[r2SCAN on r2SCAN+rVV10 geometries] GaAs(110), with one OH on each top Ga and one H on each top As, In atom (in C2H6In; bonded to 2 C, and to 2 O of the surface) of the adsorbed product of the step O-H* + InMe3 → O-InMe2* + CH4, coverage 0.74 per nm² (remark: the surface is metastable, as it has a lower form; the product may have lower forms): Bader atomic charge q(In) in the electronic ground state = 1.43 e, atoms-in-molecules (AIM) charge on In with the core vacancy present and its charge counted = 1.83 e, adsorbate's uptake of Bader electrons in response to core ionisation (overstates the charge transfer) = 0.24
[r2SCAN on r2SCAN+rVV10 geometries] fluorinated bixbyite In2O3(111), with 3.4 bridging F per nm², surface In atom (bonded to 5 O, and to O of the adsorbate; 1.5 Å below the adsorbate-free surface's top heavy atom) beside reacted acetylacetone (enol) (split into C5H7O2 (on In) and H (on O)), coverage 0.56 per nm² (remark: other products may be lower): Bader atomic charge q(In) in the electronic ground state = 1.97 e, atoms-in-molecules (AIM) charge on In with the core vacancy present and its charge counted = 2.39 e
[r2SCAN+rVV10] isolated In atom on suspended defect-free graphene, strained 2% biaxially in tension, where it lands: In Bader charge = 0.71 e, minimum In–C separation = 2.80 Å
[r2SCAN] CuAu-I ordered InGaAs2, defect pair of a hydrogen interstitial defect and a zinc-for-gallium substitution, In and Ga in alternate (001) planes (the real alloy is mostly random), charge 0: mean QTAIM charge q(In) of 2 atoms 4.5 Å from the centre of the defect = 0.70 e, mean QTAIM charge q(As) of 2 atoms 4.6 Å from the centre of the defect = -0.69 e, Bader charge on a single Ga atom at 4.6 Å from the defect centre = 0.68 e, Bader charge on a single As atom at 4.9 Å from the defect centre = -0.69 e
[r2SCAN] cubic RuTi (#221), vacancy-mediated indium diffusion, on Ru's site, paired with a vacancy of Ru (remark: a structure wasn't relaxed in its final electronic state): Bader charge on In in the most stable configuration = -0.53 e, magnetic moment of In in the lowest-energy state = 0 μB, relaxation volume in the lowest-energy state = 3.7 Å^3, shortest In–Ti interatomic distance in the most stable configuration = 2.73 Å, shortest In–Ru interatomic distance in the most stable configuration = 3.03 Å
[r2SCAN] single interstitial In atom in a-Ti38B25N37, relaxed from the largest voids, mean over sites (remark: a learned potential made the glass): Bader effective charge of In at its stable site, positive for electron loss = 0.58 e, Bader volume of In at rest = 17.8 Å^3, on-site magnetic moment of indium in its relaxed configuration = 0 μB, dNN of In at its relaxed site = 2.25 Å
[r2SCAN] monoclinic HfO2, defect pair of an indium-for-hafnium substitution and an indium-for-hafnium substitution, charge 0, atom: In with 6 O at 2.08 to 2.31 Å, part of the defect: ground-state q_Bader(In) = 1.97 e
[r2SCAN] zinc blende InP (#216), defect pair of a silicon-for-indium substitution and a carbon-for-phosphorus substitution, charge 0, atom: In with 1 C at 2.30 Å and 3 P at 2.59 to 2.63 Å, 2.3 Å from the defect: ground-state q_Bader(In) = 0.90 e, Δq_Bader(In) relative to the pristine bulk = 0.08 e
[r2SCAN] tetragonal Ta4N3 (#139), indium interstitial defect, vacancy-ordered rock-salt structure: net Bader charge of indium = -0.69 e, μ(In) = 0 μB, Ω_rel = 21.1 Å^3, nearest In–Ta separation = 2.48 Å, nearest In–N separation = 3.00 Å
[r2SCAN on r2SCAN+rVV10 geometries] Ru(0001), with a full layer of H in fcc hollows, In atom (bonded to 3 Cl, and to Ru of the surface) of intact adsorbed InCl3, coverage 0.99 per nm²: Bader atomic charge q(In) in the electronic ground state = 1.51 e, atoms-in-molecules (AIM) charge on In with the core vacancy present and its charge counted = 1.67 e, adsorbate's uptake of Bader electrons in response to core ionisation (overstates the charge transfer) = 0.74
[r2SCAN] Cu (Fm-3m), cleavage through a sheet of In on Cu sites in the (111) plane, 18.09 In per nm² or 1 per primitive cell of the plane, neutral cell, cut between atomic planes 2.06 Å apart, with In in the crystal before cleaving: net Bader charge of indium = 0.15 e, minimum In-In distance = 2.527 Å, out-of-plane expansion at the sheet = 0.99 Å
[r2SCAN] TaB2 (P6/mmm), In on B's site: net Bader charge of indium = -0.39 e, μ(In) = 0 μB, Ω_rel = 19.8 Å^3, nearest In–B separation = 2.08 Å, nearest In–Ta separation = 2.64 Å
[r2SCAN on r2SCAN+rVV10 geometries] clean (100) surface of TiN, In atom (bonded to 3 Cl) of intact adsorbed InCl3, coverage 0.86 per nm² (remark: partly dissociated, with a bond stretched by over 18%; a charge-transfer final state, so the main line may lie higher): atoms-in-molecules (AIM) charge on In with the core vacancy present and its charge counted = 1.00 e, adsorbate's uptake of Bader electrons in response to core ionisation (overstates the charge transfer) = 0.66